Calculated properties

[rev-vdW-DF2] AuFeF₆ in No. 2: calculated band gap = 0.0 eV
[hybrid DFT (HSE06)] La2Se3 in P21/m: calculated band gap = 1.4 eV; vs experimental value: La2Se3 (I-43d): band gap 2.3 eV